We ran DFT-r2SCAN on monoclinic HfO$_{2}$ (P21/c) containing Ta substituents at 12.5% of cation sites, with charge neutrality kept by cation vacancies at 3.12% of cation sites (zero stress, one Hf$_{27}$Ta$_{4}$O$_{64}$ special quasirandom structure (SQS)) (remark: not checked against measurements) and found that its tr(ε$_{∞}$)/3 is 4.63. When *CH$_{3}$CCH → *CH$_{3}$CC + *H on Mo$_{5}$Si$_{3}$(110) (Si-terminated) is calculated with harmonic transition-state theory on r2SCAN+rVV10//rev-vdW-DF2 (remark: the same calculation in rev-vdW-DF2 missed its lab check on barriers), the log10(k$_{f}$/s⁻¹) at 200 °C is -1.9, the log10(k$_{f}$/s⁻¹) at 300 °C is 0.8, the log10(k$_{f}$/s⁻¹) at 400 °C is 2.8, the log10 of the reverse rate coefficient in s⁻¹ per surface site at 300 °C, for unit coverages of the reacting species is 2.1 and the log10 of the reaction probability per gas-surface collision at 300 °C is 0.0. When self-trapped holes (a peroxide at charge +2) in amorphous In-Ga-Zn oxide (In:Ga:Zn = 3:1:2) (on atoms within a few Å of an O site at the top of the valence band, originally bonded to Ga at 1.86 Å, Zn at 1.98 Å, Zn at 2.16 Å, In at 2.21 Å) is calculated with DD-PBE0 (remark: a learned potential made the glass; not checked against measurements, and a related check on crystals missed; a single hole may be bound too weakly; one site in one model), the effective two-electron correlation energy (U_eff) is -0.33 eV. When a nearest-neighbor $\mathrm{H_{i}}$–$\mathrm{Ge_{Al}}$ pair in alpha-aluminum(III) oxide (charge -1, C3 symmetry, local vibrational mode: the 2nd highest of 2, a bend or wag of H across its bonds to Ge and Al, 2-fold degenerate) is calculated with DFT-r2SCAN, the mode kinetic energy fraction on the defect H is 0.93. We ran transition-state theory on r2SCAN+rVV10 on the reaction NH3(g) + CH3* → NH2* + CH4(g) (exchange with a surface group; the molecule's H atom bonds to the surface group's C atom, and the rest of the molecule stays on the surface) at a surface Ga atom on Si-substituted GaN(0001) (one Si at the closest equivalent top-layer position with no bond to the reaction site, surface otherwise H-covered) (0.75 ML H coverage, H on an adjacent Ga, 1.05 nm² surface cell) (remark: not checked against measurements) and found that its base-10 logarithm of the per-site rate (s⁻¹, per free site) of barrier crossing from the gas at 1 Torr and 700 °C is 4.5, its base-10 logarithm of the per-site rate (s⁻¹, per free site) of barrier crossing from the gas at 1 Torr and 900 °C is 4.1, its base-10 logarithm of the per-site rate (s⁻¹, per free site) of barrier crossing from the gas at 1 Torr and 1100 °C is 3.8, its base-10 logarithm of the rate constant (s⁻¹) at 700 °C, with the adsorbed state as the initial state is 5.8, its base-10 logarithm of the rate constant (s⁻¹) at 900 °C, with the adsorbed state as the initial state is 7.0 and its base-10 logarithm of the rate constant (s⁻¹) at 1100 °C, with the adsorbed state as the initial state is 7.8. We ran r2SCAN on HSE06 geometries on a $\mathrm{As_{O}}$ center in monoclinic hafnium(IV) oxide (P2$_{1}$/c) (charge 0, spin 1/2, on the O site with 3 Hf at a mean 2.08 Å, about C1 symmetry, nucleus: O with 4 Hf at 2.13 to 2.33 Å, 2.98 Å from the atom with the most spin) (remark: this charge is never the stable one) and found that its eQV_zz/h at the ¹⁷O nucleus is -1.05 MHz and its Voronoi spin population of the atom is 0.028 electrons. We ran DFT-r2SCAN on a $\mathrm{N_{i}}$ center in wurtzite aluminium nitride (P6$_{3}$mc) (charge -1, atom: Al with 5 N at 1.86 to 2.00 Å, 2.0 Å from the defect) and found that its net Bader charge on Al in the ground state is 2.42 e and its Δq$_{Bader}$(Al) relative to the pristine bulk is 0.02 e. We ran HSE06 (relaxed in HSE06) on interstitial O in amorphous Ga-Zn oxide (Ga:Zn = 1:2) (at a site where it rests at charge 0 as a peroxide ion, with O bonded to Zn at 1.97 Å, Zn at 2.04 Å, Zn at 2.20 Å, and O bonded to Zn at 2.01 Å, Ga at 2.20 Å, Zn at 2.50 Å) (remark: a learned potential made the glass; not checked against measurements, and a related check on crystals missed; one site in one model; includes a lasting rearrangement of the glass) and found that its (-/2-) thermodynamic transition level below the conduction band edge is 1.22 eV, its (0/2-) thermodynamic transition level above the valence band edge is 1.90 eV and its (-/2-) thermodynamic transition level above the valence band edge is 1.61 eV. We ran HSE06 on r2SCAN geometries on an O atom (bonded to 1 In and 2 Ga; 2.87 Å from the defect) at an O vacancy holding one H (charge -1; as H on metal; the missing O was bonded to 2 Ga and 1 Zn; nearest metals Zn at 1.5 Å, Ga at 1.7 Å, Ga at 2.1 Å, In at 3.3 Å and In at 3.8 Å) in a-InGaZnO$_{4}$ (low density, 5.24 g/cc) (remark: such values missed their lab check; a learned potential made the glass; metals trap two of the electrons, and in HSE06 such forms are almost never as stable as charge +1) and found that its oxygen-17 quadrupolar coupling C_Q is 3.42 MHz. We ran DFT-r2SCAN on titanium(III) nitride (TiN) (Fm$\bar{3}$m) ((110)[001] shear loading, all other σ$_{ij}$ = 0) and found that its stored elastic energy under 21% shear deformation is 239.1 meV per atom, its stored elastic energy under 24.5% shear deformation is 327.6 meV per atom and its stored elastic energy under 28% shear deformation is 430.7 meV per atom. We ran rev-vdW-DF2 on CH$_{3}$CN* dissociation to CH$_{3}$C* + N* at the (111) surface of iridium (remark: this method missed its lab check) and found that its E$_{a}$ from the adsorbed reactant is 0.90 eV and its E$_{TS}$ relative to the gas-phase reactant is -0.45 eV. We ran scalar-relativistic r2SCAN on an isolated Tc⁰–Bi⁰ atom pair (lowest-energy electronic solution found, interaction potential in units of the bare nucleus–nucleus Coulomb energy) (remark: not checked against measurements; r2SCAN's free Tc atom has a configuration that isn't the lowest in CCSD(T); lacks spin-orbit coupling, which matters here) and found that its interatomic screening function at 1.2 Å separation is 0.00312, its interatomic screening function at 1.3 Å separation is 0.00226, its interatomic screening function at 1.4 Å separation is 0.00162, its interatomic screening function at 1.5 Å separation is 0.00116, its interatomic screening function at 1.6 Å separation is 0.000799 and its interatomic screening function at 1.8 Å separation is 0.000336.